DFT results

Q: What does r2SCAN+rVV10 give for AgCd4P11 (#216)?
A: The magnetic moment is 0.0 μ_B/atom.